Simulation summary

Hf$_{2}$Mn$_{3}$Ni in R$\bar{3}$m / PBEsol / volumetric mass density: 12.01 g cm⁻³ / average nearest-neighbor distance ⟨d$_{NN}$⟩: 2.525 Å / lattice parameter a: 4.727 Å / unit cell dimension c: 12.44 Å / mean distance between the nickel site and the 6 closest atoms: 2.482 Å
Rb$_{4}$BeAsP in R3m, lattice fixed to that of Cs$_{4}$BeAsP / PBEsol / electron band mass: 0.26 m0
B$_{2}$Al$_{3}$N$_{4}$P in I$\bar{4}$m2 / r2SCAN / electron band mass: 0.41 m0
Cl3FeRb in Pm-3m, no. 221, uniaxially strained by +0.75% along [001] / PBEsol (remark: doubtful: the average over energy may be far from the value at the Fermi level itself, and can even change the other way) / average DOS within approximately ±0.4 eV of the Fermi level: 0.834 states/eV per atom